Calculated properties

## W6MoCr (space group Cmmm)
DFT-r2SCAN results
field gradient Vzz (Mo): 2.20 ×10²¹ V/m²
field gradient's asymmetry (Mo): 0.07
quadrupole coupling size (Mo): 1.17 MHz
highest NQR line (Mo): 0.351 MHz
field gradient Vzz (Cr): -0.17 ×10²¹ V/m²
field gradient's asymmetry (Cr): 0.04

## TcAg2Cl4F2 (space group C2/m)
r2SCAN+rVV10 results
energy above hull: 75 meV/atom
cohesive energy: 3.41 eV/atom
density: 4.97 g/cm³